Relaxed structures from a DFT study of HI adsorbed on Rh(111) precovered with 1.9 (EtCp) per nm²

They can include metastable forms and reference structures, such as a clean host or a free molecule. Learned potentials proposed many of the starting structures, and made any amorphous part.

A slab (C21H28IRh100), relaxed in rev-vdW-DF2 with the first 50 atoms held:
150
Lattice="13.4753 0 0 -6.7377 11.67 0 0 0 25" pbc="T T F"
Rh 0 1.556 6
Rh 2.695 1.556 6
Rh 5.39 1.556 6
Rh 8.085 1.556 6
Rh 10.78 1.556 6
Rh -1.347 3.89 6
Rh 1.348 3.89 6
Rh 4.043 3.89 6
Rh 6.738 3.89 6
Rh 9.433 3.89 6
Rh -2.695 6.224 6
Rh 0 6.224 6
Rh 2.695 6.224 6
Rh 5.39 6.224 6
Rh 8.085 6.224 6
Rh -4.043 8.558 6
Rh -1.347 8.558 6
Rh 1.348 8.558 6
Rh 4.043 8.558 6
Rh 6.738 8.558 6
Rh -5.39 10.892 6
Rh -2.695 10.892 6
Rh 0 10.892 6
Rh 2.695 10.892 6
Rh 5.39 10.892 6
Rh 1.348 0.778 8.2
Rh 4.043 0.778 8.2
Rh 6.738 0.778 8.2
Rh 9.433 0.778 8.2
Rh 12.128 0.778 8.2
Rh 0 3.112 8.2
Rh 2.695 3.112 8.2
Rh 5.39 3.112 8.2
Rh 8.085 3.112 8.2
Rh 10.78 3.112 8.2
Rh -1.347 5.446 8.2
Rh 1.348 5.446 8.2
Rh 4.043 5.446 8.2
Rh 6.738 5.446 8.2
Rh 9.433 5.446 8.2
Rh -2.695 7.78 8.2
Rh 0 7.78 8.2
Rh 2.695 7.78 8.2
Rh 5.39 7.78 8.2
Rh 8.085 7.78 8.2
Rh -4.043 10.114 8.2
Rh -1.347 10.114 8.2
Rh 1.348 10.114 8.2
Rh 4.043 10.114 8.2
Rh 6.738 10.114 8.2
Rh 8.084 0.005 10.349
Rh -1.34 2.335 10.364
Rh 1.34 2.333 10.365
Rh 4.034 2.331 10.351
Rh 9.437 2.344 10.366
Rh 6.736 2.357 10.378
Rh -0.001 4.687 10.384
Rh 2.697 4.675 10.366
Rh 5.402 4.664 10.365
Rh 8.083 4.672 10.374
Rh 10.774 4.666 10.364
Rh -1.337 6.987 10.376
Rh 1.347 6.999 10.372
Rh 4.047 6.998 10.369
Rh 6.749 7.005 10.374
Rh 9.427 7.003 10.375
Rh -5.393 9.349 10.367
Rh -2.687 9.325 10.363
Rh 0.017 9.322 10.37
Rh 2.69 9.331 10.358
Rh 5.383 9.344 10.378
Rh -4.045 11.653 10.395
Rh -1.351 11.666 10.367
Rh 4.059 11.662 10.374
Rh 6.735 11.668 10.374
Rh 8.074 1.535 12.506
Rh 2.712 1.581 12.512
Rh 5.377 1.561 12.52
Rh 10.755 1.573 12.505
Rh -1.362 3.89 12.52
Rh 1.345 3.864 12.51
Rh 4.041 3.875 12.514
Rh -2.678 6.23 12.511
Rh 5.371 6.227 12.504
Rh -4.045 8.558 12.509
Rh -1.359 8.556 12.511
Rh 4.052 8.568 12.507
Rh 6.73 8.551 12.502
Rh 0.015 10.909 12.509
Rh 2.676 10.899 12.508
Rh -0.018 1.57 12.606
Rh 9.431 3.882 12.608
Rh 2.701 6.19 12.582
Rh -2.687 10.903 12.596
Rh 8.092 6.246 12.682
Rh 1.358 8.568 12.663
Rh -5.403 10.897 12.679
Rh 5.348 10.902 12.746
Rh 6.729 3.877 12.753
Rh -0.002 6.213 12.778
C -0.045 0.979 14.633
C 8.939 4.22 14.636
C 2.265 6.412 14.626
C 2.231 7.881 14.643
C 1.147 0.109 14.67
C 8.793 5.692 14.671
C 7.394 6.023 14.715
C 0.867 8.326 14.724
C 7.459 10.406 14.714
C 12.248 0.085 14.771
C 7.564 3.66 14.775
C 6.632 4.759 14.757
C 0.856 5.953 14.79
C 0.014 7.121 14.782
C 5.984 10.395 14.759
H 10.588 1.444 14.947
H 7.834 1.53 14.92
H -1.411 4.159 14.891
H 2.773 10.836 14.883
H 2.109 0.474 15.033
H 5.322 1.874 14.965
H 9.59 6.35 15.028
H 3.088 8.481 14.954
H 1.083 3.84 15.081
H 6.987 6.958 15.106
H 0.559 9.282 15.149
H -5.42 9.582 15.108
I -2.389 9.994 15.097
H -0.034 1.914 15.203
H 9.746 3.755 15.216
H 5.621 4.709 15.165
H 3.061 5.881 15.164
H -0.987 7.148 15.214
H 5.432 9.546 15.167
C 11.031 0.593 15.509
C 7.377 2.357 15.51
C 0.584 4.696 15.581
C -0.882 4.378 15.842
C 3.214 11.237 15.82
C 5.947 1.991 15.874
H -1.402 5.22 16.324
H -2.762 11.202 16.251
H 9.135 0.02 16.4
H 5.922 1.039 16.424
H 7.986 2.424 16.436
H 3.613 10.39 16.401
H 11.401 1.031 16.459
H 5.476 2.762 16.504
H -0.986 3.501 16.498
H 1.108 4.819 16.551

A slab (C21H28IRh100), relaxed in rev-vdW-DF2 with the first 50 atoms held:
150
Lattice="13.4753 0 0 -6.7377 11.67 0 0 0 25" pbc="T T F"
Rh 0 1.556 6
Rh 2.695 1.556 6
Rh 5.39 1.556 6
Rh 8.085 1.556 6
Rh 10.78 1.556 6
Rh -1.347 3.89 6
Rh 1.348 3.89 6
Rh 4.043 3.89 6
Rh 6.738 3.89 6
Rh 9.433 3.89 6
Rh -2.695 6.224 6
Rh 0 6.224 6
Rh 2.695 6.224 6
Rh 5.39 6.224 6
Rh 8.085 6.224 6
Rh -4.043 8.558 6
Rh -1.347 8.558 6
Rh 1.348 8.558 6
Rh 4.043 8.558 6
Rh 6.738 8.558 6
Rh -5.39 10.892 6
Rh -2.695 10.892 6
Rh 0 10.892 6
Rh 2.695 10.892 6
Rh 5.39 10.892 6
Rh 1.348 0.778 8.2
Rh 4.043 0.778 8.2
Rh 6.738 0.778 8.2
Rh 9.433 0.778 8.2
Rh 12.128 0.778 8.2
Rh 0 3.112 8.2
Rh 2.695 3.112 8.2
Rh 5.39 3.112 8.2
Rh 8.085 3.112 8.2
Rh 10.78 3.112 8.2
Rh -1.347 5.446 8.2
Rh 1.348 5.446 8.2
Rh 4.043 5.446 8.2
Rh 6.738 5.446 8.2
Rh 9.433 5.446 8.2
Rh -2.695 7.78 8.2
Rh 0 7.78 8.2
Rh 2.695 7.78 8.2
Rh 5.39 7.78 8.2
Rh 8.085 7.78 8.2
Rh -4.043 10.114 8.2
Rh -1.347 10.114 8.2
Rh 1.348 10.114 8.2
Rh 4.043 10.114 8.2
Rh 6.738 10.114 8.2
Rh 8.085 0.004 10.35
Rh -1.34 2.335 10.364
Rh 1.339 2.334 10.364
Rh 4.033 2.33 10.35
Rh 9.438 2.344 10.366
Rh 6.736 2.357 10.374
Rh -0.003 4.688 10.384
Rh 2.695 4.676 10.366
Rh 5.4 4.665 10.364
Rh 8.084 4.673 10.373
Rh 10.773 4.666 10.367
Rh -1.338 6.988 10.377
Rh 1.347 6.999 10.372
Rh 4.047 6.998 10.37
Rh 6.75 7.005 10.376
Rh 9.425 7.003 10.377
Rh -5.393 9.35 10.369
Rh -2.689 9.329 10.368
Rh 0.015 9.32 10.373
Rh 2.691 9.33 10.358
Rh 5.384 9.343 10.38
Rh -4.044 11.654 10.393
Rh -1.347 11.667 10.36
Rh 4.061 11.661 10.375
Rh 6.736 11.667 10.374
Rh 8.077 1.533 12.5
Rh 2.713 1.582 12.512
Rh 5.378 1.564 12.512
Rh 10.757 1.571 12.506
Rh -1.364 3.889 12.52
Rh 1.342 3.865 12.509
Rh 4.038 3.872 12.513
Rh -2.681 6.231 12.512
Rh 5.369 6.227 12.504
Rh 6.732 8.55 12.505
Rh -4.043 8.56 12.514
Rh -1.368 8.557 12.516
Rh 4.052 8.568 12.509
Rh 0.017 10.91 12.51
Rh 2.679 10.898 12.508
Rh -0.02 1.57 12.604
Rh 9.427 3.877 12.613
Rh 2.698 6.187 12.584
Rh -2.685 10.907 12.594
Rh 6.725 3.878 12.725
Rh 8.095 6.243 12.691
Rh 1.356 8.568 12.657
Rh -5.398 10.897 12.679
Rh -0.006 6.215 12.778
Rh 5.354 10.899 12.752
C -0.046 0.987 14.632
C 8.895 4.172 14.645
C 2.252 6.393 14.628
C 2.243 7.86 14.641
C 1.158 0.136 14.668
C 7.508 3.636 14.746
C 6.598 4.754 14.734
C 8.775 5.645 14.687
C 7.382 6.004 14.719
C 0.887 8.329 14.72
C -5.98 10.426 14.719
C 12.261 0.075 14.775
C 0.835 5.956 14.79
C 0.012 7.139 14.778
C 6.019 10.391 14.763
H -1.454 4.191 14.884
H 3.11 8.449 14.947
H 2.787 10.815 14.878
H 2.116 0.518 15.022
H 10.597 1.423 14.966
H 7.818 1.519 14.997
H 9.582 6.287 15.048
H 1.038 3.843 15.088
H 5.582 4.707 15.135
H 6.99 6.943 15.117
H 0.598 9.289 15.148
H -5.367 9.616 15.117
I -2.197 10.336 15.143
H -0.05 1.923 15.2
H 9.694 3.686 15.219
H 3.039 5.849 15.165
H -0.991 7.186 15.204
H 5.48 9.535 15.174
H 6.16 2.059 15.275
C 7.214 2.335 15.447
C 11.042 0.568 15.52
C 0.545 4.705 15.584
C -0.925 4.401 15.838
C 3.228 11.206 15.819
H 4.403 0.055 16.109
H -1.439 5.246 16.322
H 3.628 10.353 16.389
H 2.411 11.65 16.406
H 11.41 0.996 16.475
H -1.04 3.522 16.49
H 1.065 4.825 16.556
C 7.501 2.421 16.954
H 8.561 2.643 17.15
H 6.899 3.215 17.422
H 7.255 1.47 17.451

A slab (C21H28IRh100), relaxed in rev-vdW-DF2 with the first 50 atoms held:
150
Lattice="13.4753 0 0 -6.7377 11.67 0 0 0 25" pbc="T T F"
Rh 0 1.556 6
Rh 2.695 1.556 6
Rh 5.39 1.556 6
Rh 8.085 1.556 6
Rh 10.78 1.556 6
Rh -1.347 3.89 6
Rh 1.348 3.89 6
Rh 4.043 3.89 6
Rh 6.738 3.89 6
Rh 9.433 3.89 6
Rh -2.695 6.224 6
Rh 0 6.224 6
Rh 2.695 6.224 6
Rh 5.39 6.224 6
Rh 8.085 6.224 6
Rh -4.043 8.558 6
Rh -1.347 8.558 6
Rh 1.348 8.558 6
Rh 4.043 8.558 6
Rh 6.738 8.558 6
Rh -5.39 10.892 6
Rh -2.695 10.892 6
Rh 0 10.892 6
Rh 2.695 10.892 6
Rh 5.39 10.892 6
Rh 1.348 0.778 8.2
Rh 4.043 0.778 8.2
Rh 6.738 0.778 8.2
Rh 9.433 0.778 8.2
Rh 12.128 0.778 8.2
Rh 0 3.112 8.2
Rh 2.695 3.112 8.2
Rh 5.39 3.112 8.2
Rh 8.085 3.112 8.2
Rh 10.78 3.112 8.2
Rh -1.347 5.446 8.2
Rh 1.348 5.446 8.2
Rh 4.043 5.446 8.2
Rh 6.738 5.446 8.2
Rh 9.433 5.446 8.2
Rh -2.695 7.78 8.2
Rh 0 7.78 8.2
Rh 2.695 7.78 8.2
Rh 5.39 7.78 8.2
Rh 8.085 7.78 8.2
Rh -4.043 10.114 8.2
Rh -1.347 10.114 8.2
Rh 1.348 10.114 8.2
Rh 4.043 10.114 8.2
Rh 6.738 10.114 8.2
Rh 5.383 4.664 10.35
Rh 0 9.335 10.342
Rh 0.006 0.003 10.395
Rh 2.694 0.002 10.375
Rh 10.786 0.003 10.377
Rh 1.343 2.334 10.395
Rh 4.027 2.328 10.361
Rh 6.739 2.325 10.359
Rh 9.458 2.327 10.372
Rh 12.128 2.331 10.398
Rh -2.683 4.66 10.359
Rh -0.001 4.662 10.375
Rh 2.673 4.654 10.372
Rh 8.093 4.669 10.367
Rh -4.038 7.007 10.372
Rh -1.335 6.994 10.373
Rh 1.332 6.991 10.373
Rh 4.035 7.006 10.358
Rh 6.751 7.007 10.37
Rh 2.693 9.35 10.375
Rh 5.395 9.349 10.361
Rh -5.393 9.361 10.373
Rh -2.703 9.351 10.373
Rh -1.359 11.663 10.372
Rh 1.366 11.662 10.368
Rh 0.001 1.558 12.497
Rh 5.419 1.574 12.508
Rh 8.061 1.575 12.502
Rh 4.06 3.896 12.518
Rh 6.718 3.883 12.519
Rh 9.427 3.889 12.511
Rh -2.715 6.244 12.511
Rh 2.724 6.234 12.503
Rh 5.379 6.219 12.522
Rh -4.048 8.539 12.502
Rh 4.039 8.524 12.508
Rh -1.335 8.567 12.503
Rh 1.337 8.564 12.516
Rh 6.72 8.551 12.518
Rh 0.001 10.879 12.502
Rh 2.717 1.565 12.591
Rh -1.366 3.912 12.598
Rh 8.062 6.214 12.608
Rh 5.382 10.867 12.591
Rh 10.764 1.558 12.716
Rh 1.356 3.907 12.707
Rh -0.005 6.259 12.721
Rh -5.381 10.878 12.72
Rh -2.661 10.883 12.711
Rh 2.669 10.875 12.716
C 2.756 1.021 14.631
C -0.898 4.228 14.634
C 4.891 11.117 14.63
C 1.594 0.106 14.702
C 3.949 0.155 14.691
C 11.439 0.914 14.696
C 10.032 1.204 14.743
C 0.466 3.656 14.69
C 1.425 4.726 14.741
C -0.713 5.691 14.707
C -4.671 10.419 14.743
C 3.535 10.537 14.696
C 0.69 6.015 14.791
H 1.249 8.115 14.813
C -3.185 10.441 14.77
C 2.551 11.589 14.773
H 0.632 0.419 15.107
H 4.913 0.524 15.052
H 12.203 1.582 15.092
H 0.662 2.659 15.084
H 2.434 4.618 15.14
H -1.494 6.352 15.092
H -2.692 8.386 15.139
H 3.362 9.522 15.058
H 7.318 0.639 15.204
H 2.757 1.964 15.189
H 9.602 2.119 15.159
H -1.718 3.768 15.198
I 8.498 6.123 15.202
H -5.237 9.583 15.163
H 0.723 10.544 15.188
H 5.701 10.635 15.19
H -1.324 9.497 15.254
H 3.358 6.875 15.39
C 1.213 7.248 15.513
C -2.393 9.386 15.502
C 1.236 11.47 15.502
H 7.059 5.705 15.952
C 2.587 7.075 16.154
H 0.469 7.532 16.281
H 2.877 7.989 16.694
H 2.595 6.245 16.878
C -2.593 9.471 17.022
C 1.427 11.469 17.026
H -3.649 9.323 17.293
H 2.047 10.616 17.344
H 8.661 0.721 17.365
H -2.28 10.454 17.406
H -2 8.699 17.537
H 0.457 11.396 17.541

A slab (C21H28IRh100), relaxed in rev-vdW-DF2 with the first 50 atoms held:
150
Lattice="13.4753 0 0 -6.7377 11.67 0 0 0 25" pbc="T T F"
Rh 0 1.556 6
Rh 2.695 1.556 6
Rh 5.39 1.556 6
Rh 8.085 1.556 6
Rh 10.78 1.556 6
Rh -1.347 3.89 6
Rh 1.348 3.89 6
Rh 4.043 3.89 6
Rh 6.738 3.89 6
Rh 9.433 3.89 6
Rh -2.695 6.224 6
Rh 0 6.224 6
Rh 2.695 6.224 6
Rh 5.39 6.224 6
Rh 8.085 6.224 6
Rh -4.043 8.558 6
Rh -1.347 8.558 6
Rh 1.348 8.558 6
Rh 4.043 8.558 6
Rh 6.738 8.558 6
Rh -5.39 10.892 6
Rh -2.695 10.892 6
Rh 0 10.892 6
Rh 2.695 10.892 6
Rh 5.39 10.892 6
Rh 1.348 0.778 8.2
Rh 4.043 0.778 8.2
Rh 6.738 0.778 8.2
Rh 9.433 0.778 8.2
Rh 12.128 0.778 8.2
Rh 0 3.112 8.2
Rh 2.695 3.112 8.2
Rh 5.39 3.112 8.2
Rh 8.085 3.112 8.2
Rh 10.78 3.112 8.2
Rh -1.347 5.446 8.2
Rh 1.348 5.446 8.2
Rh 4.043 5.446 8.2
Rh 6.738 5.446 8.2
Rh 9.433 5.446 8.2
Rh -2.695 7.78 8.2
Rh 0 7.78 8.2
Rh 2.695 7.78 8.2
Rh 5.39 7.78 8.2
Rh 8.085 7.78 8.2
Rh -4.043 10.114 8.2
Rh -1.347 10.114 8.2
Rh 1.348 10.114 8.2
Rh 4.043 10.114 8.2
Rh 6.738 10.114 8.2
Rh 5.384 0.006 10.35
Rh -1.342 2.337 10.366
Rh 1.344 2.329 10.358
Rh 4.034 2.344 10.375
Rh 6.734 2.345 10.364
Rh 9.439 2.334 10.355
Rh -2.697 4.679 10.372
Rh 0.003 4.675 10.366
Rh 2.708 4.657 10.369
Rh 5.389 4.67 10.373
Rh 8.073 4.667 10.363
Rh -4.031 6.989 10.382
Rh -1.345 6.998 10.377
Rh 1.344 6.99 10.378
Rh 4.055 7.001 10.365
Rh 6.728 7.008 10.382
Rh -5.386 9.345 10.378
Rh -2.688 9.326 10.362
Rh -0.007 9.328 10.37
Rh 2.691 9.33 10.359
Rh 5.393 9.352 10.367
Rh -6.736 11.666 10.373
Rh -4.06 11.658 10.386
Rh 1.345 11.666 10.366
Rh 4.039 11.655 10.393
Rh 5.393 1.527 12.505
Rh 2.71 1.563 12.51
Rh 8.082 1.573 12.515
Rh 10.754 1.585 12.508
Rh -1.353 3.868 12.505
Rh 1.354 3.875 12.504
Rh 9.418 3.885 12.515
Rh 2.692 6.231 12.499
Rh 8.098 6.231 12.507
Rh -4.047 8.574 12.504
Rh 1.361 8.553 12.512
Rh 4.047 8.559 12.502
Rh 6.743 8.554 12.509
Rh -2.679 10.88 12.518
Rh -0.028 10.899 12.536
Rh 0.008 1.579 12.595
Rh 6.756 3.891 12.634
Rh -1.35 8.556 12.643
Rh 2.692 10.898 12.584
Rh 4.044 3.87 12.702
Rh -2.711 6.218 12.729
Rh 0.026 6.212 12.675
Rh 5.396 6.244 12.69
Rh 5.385 10.9 12.678
Rh -5.376 10.905 12.769
C -0.031 1.033 14.627
C 12.239 0.18 14.658
C 4.943 3.608 14.7
C 6.292 4.237 14.685
C 3.926 4.625 14.723
C -2.012 5.606 14.716
C -0.537 5.626 14.693
C 6.019 5.705 14.677
C 4.6 5.938 14.707
C -0.114 7 14.691
C -1.309 7.875 14.662
C 5.906 10.471 14.728
C 1.137 0.122 14.784
H 7.995 1.89 14.833
C -2.486 6.967 14.758
C 7.38 10.44 14.786
H 2.792 1.475 14.929
H -2.904 10.816 14.889
H 11.27 0.558 14.992
I 1.803 10.335 15.039
H 4.793 2.596 15.079
H 2.923 4.489 15.132
H -2.575 4.757 15.112
H 0.063 4.794 15.066
H 6.749 6.41 15.084
H 4.128 6.842 15.098
H 0.852 7.339 15.067
H -4.057 8.367 15.095
H 5.293 9.66 15.127
H -0.035 1.98 15.184
H -1.307 8.804 15.247
H 7.91 9.595 15.224
H 8.932 6.676 15.268
H 8.297 4.295 15.437
C 2.36 0.629 15.509
C -3.731 7.387 15.489
C 7.349 3.783 15.684
C 7.595 2.286 15.789
C -3.294 11.277 15.82
H 6.678 1.721 16.017
H 3.037 10.713 16.184
H 4.295 0.082 16.333
H 2.003 1.082 16.456
H -3.673 10.469 16.465
H 8.335 2.063 16.573
H 7.04 4.166 16.68
C -3.507 7.474 17.006
H -2.704 8.186 17.252
H -3.223 6.492 17.415
H -4.424 7.804 17.518
